First-principles data

[HSE06 hybrid DFT] wadeite-type Rb2TiSi3O9: calculated band gap = 5.10 eV